Computed values

Crystal, Space group, System, Method, Remark, Isotropic hyperfine coupling constant of ¹⁷⁷Hf [MHz], Axial part (A∥ − A_iso)/2 of the ¹⁷⁷Hf hyperfine tensor [MHz]
HfZrO4, Pc, "La on Zr's site next to Y on Zr's site, polar orthorhombic phase, Hf and Zr in alternate (001) planes, charge -1, spin 1/2, about C1 symmetry, nucleus: Hf with 7 O at 2.03 to 2.26 Å, 2.06 Å from the atom with the most spin", r2SCAN on HSE06 geometries, this charge is never the stable one; the isotropic part lacks core polarization, -22.7, -0.69
HfSiO4, I41/amd, "Co on Hf's site, charge 0, spin 5/2, about Cs symmetry, nucleus: Hf with 8 O at 2.08 to 2.28 Å, 3.84 Å from the atom with the most spin", DD-PBE0 on HSE06 geometries, hardly checked against measurements for such a metal; the isotropic part lacks core polarization, -3.49, -0.08
monoclinic hafnium dioxide, -, "S–C defect pair (S_{O}–C_{O}), charge +1, spin 1/2, on the O site with 3 Hf at a mean 2.08 Å and the O site with 3 Hf at a mean 2.08 Å, about C1 symmetry, nucleus: Hf with 6 O at 2.04 to 2.29 Å and 1 S at 2.62 Å, 3.44 Å from the atom with the most spin", HSE06, the isotropic part lacks core polarization, 38.8, 4.51
alpha-aluminium oxide, -, "Si–Hf defect pair (Si_{Al}–Hf_{Al}), charge +1, spin 1/2, about C3 symmetry, nucleus: Hf with 6 O at 2.04 to 2.07 Å, part of the defect, 2.7 Å from the atom with the most spin", DD-PBE0 on HSE06 geometries, this charge is never the stable one; the isotropic part lacks core polarization, -0.18, 4.15